First-principles data

r²SCAN gives K2(SH)(SeH) in Pm a formation enthalpy of -0.86 eV atom⁻¹.